compound; symmetry; functional; V_zz(H) [×10²¹ V/m²]; asymmetry parameter η of the H EFG tensor; absolute value of eQV_zz/h at the hydrogen nucleus [MHz]; maximum hydrogen nuclear quadrupole resonance (NQR) frequency [MHz]
HgHF3; P2_1/c; DFT-r2SCAN; 1.19; 0.08; 0.082; 0.063